[rev-vdW-DF2] N2H4 adsorbed on Ru(0001) precovered with 1.9 (MeCp) per nm², 1.59 nm² cell: shortest adsorbate-to-substrate N–Ru bond distance = 2.19 Å, largest N-H bond length inside the adsorbate = 1.04 Å, N–N bond length in the adsorbate = 1.47 Å
[DFT-PBEsol] hydrogen-terminated silicon (100)-(2×1) with one hydrogen atom at each end of every dimer, band of the antisymmetric deformation of CH3 bonded to O (6 modes per cell) at the reacting site after the step Si-H* + Hf(OMe)4 → Si-Hf(OMe)3* + MeOH, in-plane cell area of 1.2 nm² (remark: not checked against measurements; the product may have lower forms): absolute IR intensity A per cell (E-field perpendicular to the surface) = 14 km/mol
[ωB97M-V/SMD//B3LYP-D4] intermediate of water-driven cleavage of the Al-Sb linkage of the AlSb cluster model AlCl2(H2O)-SbH2 in the aqueous phase, 3 further explicit waters, in pure water, hydrolysis; at this point: with the bond broken and no new group other than water on the metal: charge of the central Al in Knizia's intrinsic atomic orbital scheme = 1.21 e, IAO-derived partial atomic charge on the Sb being displaced = -0.46 e
[r²SCAN+rVV10] bare (110) surface of rutile SnO2, etch step SF4(g) → F (on 1 Sn) + SF3 (on 1 O) (SF4 breaking its S-F bond), simulation cell of 1.29 nm² (remark: not checked against measurements; no saddle was found; sensitive to the slab's thickness): kinetic barrier from the starting point of the reaction pathway = 0.00 eV
[r²SCAN+rVV10 on r²SCAN geometries] GaN (0001) bearing three Cl atoms for each four Ga atoms of the top layer, one impact of a neutral 25 eV Ar atom, normal incidence (polar angle 0°), impact parameter 0.1 Å to the highest atom (Cl), 0.13 Å to Cl 2.1 Å above the top and 0.40 Å to Ga at the top, slab temperature 0 K (remark: not checked against measurements; one trajectory, not a mean; too near zero to tell its sign): net energy change of the relaxed slab plus any departed species at rest, relative to the pristine slab and the free projectile = 0.02 eV
[rev-vdW-DF2] reaction Co(EtCp)2* → Co(cyclo[C(CHCH3)CHCHCHCH])(EtCp)* + H* on Si-terminated CoSi2(111) precovered with 8.1 H per nm², in-plane cell area 1.49 nm² (remark: this method missed its lab check on clean surfaces' barriers; the layer has a lower arrangement that the search missed; any barrier to entering the layer is left out): apparent activation energy relative to the gas-phase reactant = -0.21 eV
[r²SCAN + harmonic transition-state theory] WC [P-6m2, hexagonal], He diffusing interstitially, at 1 bar He, parallel to [001] (fastest direction), dilute-solution model ignoring compound formation (remark: not checked against measurements): log10 permeability in atoms/(m·s) at 100 °C = -73.6, log10 permeability in atoms/(m·s) at 400 °C = -33.6, log10 permeability in atoms/(m·s) at 800 °C = -15.1
[PBE0-D3(BJ)//ωB97X-D3(BJ)] gas-phase reaction RuCp2 + Si(OCH3)(OSiH3)3 → Ru(CH3O)Cp + Si(OSiH3)3(cyclo[CHCHCHCHCH]), second reactant: a molecular model of a methoxy group; surface modeled: silica (remark: not checked against measurements): ΔH_rxn at 298 K = 333.9 kJ/mol
[ωB97M-V/SMD//B3LYP-D4] breaking of the Ga-N bond in a cluster model of GaN, GaCl2(H2O)-NH2, on reaction with HCl in the aqueous phase, explicit solvation by 3 extra waters, 1 molar etchant in preassociated form, bond from metal to entering group formed first (remark: this method missed its lab check; the metal has fewer neighbors than in many solids, so may react far more easily than its film; the metal may hold too few waters; ωB97M-V's barriers on metals are below measured ones): ΔG‡ at 25 °C (maximum rise in G from the reactants or any prior minimum) = 41.8 kJ/mol, log10 k (Eyring, per bond, k in s⁻¹, 25 °C, 1 M preassociated etchant) = 5.5
[harmonic transition-state theory on rev-vdW-DF2] the reaction SiH4* → SiH3* + H* on Si-terminated PtSi(011) (axes b < a < c) precovered with 5.7 F per nm², 1.58 nm² cell (remark: this method missed its lab check on clean surfaces' barriers; the surface itself rearranges; the layer rearranges into a lower form than its reference; it may split as it lands; the layer has a lower arrangement that the search missed; counts from the reactant's rearranged layer): log10 of the forward rate coefficient in s⁻¹ at 200 °C = 6.3, log10 of the forward rate coefficient in s⁻¹ at 300 °C = 7.1, log10 of the forward rate coefficient in s⁻¹ at 400 °C = 7.7
[DFT-r2SCAN] amorphous Ga-Zn oxide (Ga:Zn = 1:5), Ga atom (neighbours O at 1.83, 1.89 and 1.89 Å; nearest metal Zn at 2.73 Å; 1.82 Å from the defect) with the most spin in its sphere at an O vacancy holding one H (charge 0; as H on metal; the missing O was bonded to 2 Ga and 1 Zn; nearest metals Ga at 1.8 Å, Ga at 1.8 Å, Zn at 1.9 Å, Zn at 3.3 Å and Zn at 3.4 Å) (remark: not checked against measurements; a learned potential made the glass; it may ionize in a larger cell; this method's Ga and In couplings were 30 to 70% too small in two measured radicals; the isotropic part lacks core polarization; this form is never the stable one in HSE06): isotropic ⁶⁹Ga hyperfine interaction A_iso = 2900 MHz, ⁶⁹Ga principal hyperfine coupling (smallest in magnitude) = 2821 MHz, principal ⁶⁹Ga HFCC (middle in magnitude) = 2822 MHz, largest-magnitude principal component of the gallium-69 hyperfine interaction = 3057 MHz
[ωB97M(2) with measured sublimation enthalpies] reaction Mo((CH3)3CN)2Cl2(g) + 2 Al(CH3)3(g) → Mo(s) + 2 Al(CH3)2Cl(g) + 2 CH3C(CH2)CH3(g) + 1/2 HCN(g) + 3/4 H2(g) + 3/4 N2(g) + 3/2 CH4(g) (remark: the same calculation in ωB97M-V missed its lab check): enthalpy change of the reaction at 298 K = -0.73 eV
[DFT-HSE06] polar orthorhombic (Pca21) Hf0.5Zr0.5O2 with Y on 9.38% of the cation sites and V on 9.38% of the cation sites, fully relaxed Hf13Zr13Y3V3O64 supercell, one special quasi-random structure (remark: the polar phase is strongly distorted): tr(ε^S)/3 (static, relative) = 30.2, εaa(0) at fixed strain, a being the long axis = 23.5, static relative permittivity εr along the b axis at constant strain = 31.8, clamped static relative permittivity along the polar axis c = 35.4
[CCSD(T)//ωB97X-D3(BJ)] gas-phase dissociative electron attachment e⁻ + GeMe2(NMe2) → GeMe2 + NMe2⁻ (remark: not checked against measurements; a structure keeps a stray imaginary mode): reaction threshold energy from thermochemistry at 0 K = 1.57 eV
[DFT-PBEsol] interfacial diffusion of W at the Rh(111)/TaN(0001) coincidence interface with Ta-terminated WC-type TaN, coincidence-site match of 16:13 surface cells, θ = 13.9°, TaN strain 1.5%, 1.5% (remark: the same calculation in r2SCAN missed its lab check; an idealized interface; metastable, as the host can rebuild around the defect): Em of the W–vacancy complex on Rh sites, ∥ [-101] = 2.62 eV, Em of the W–vacancy complex on Rh sites, ∥ [1-21] = 2.62 eV
[r²SCAN+rVV10 with PBEsol's Born charges and ε∞] perovskite CaTiO3 with K substituting for 2 Ca and 1 missing O per 8 formula units, minimum-energy configuration among those sampled, fully optimized, Pm symmetry, a ≤ b ≤ c in pseudocubic notation, monodomain, clamped-cell response at 0 K (remark: this method missed its lab check; the perovskite cell's tilts and polarity may come from its cation order; the cell is polar, so this may be a frozen ferroelectric's response; r2SCAN+rVV10 overestimates undoped CaTiO3's permittivity): ΔD/(ε0 ΔE) along a between E = ±1 MV/cm = 156, induced polarization P_ind (1 MV/cm, E ∥ a) = 13.76 μC cm⁻², stored energy density ∫E dP from 0 to 1 MV/cm along a = 4.76 J/cm³